Simulation summary

aqueous [HfCl3(OH)2(H2O)]⁻, octahedral, singlet by ωB97M-V/SMD//B3LYP-D4 with no outer waters -> smallest Wiberg bond order among the Hf–Cl bonds 0.61, largest WBI among the Hf–Cl bonds 0.67, WBI_min(Hf–OH) 0.85, greatest Wiberg bond index from Hf to a hydroxido ligand 0.94, Hf–O(water) Wiberg bond order 0.30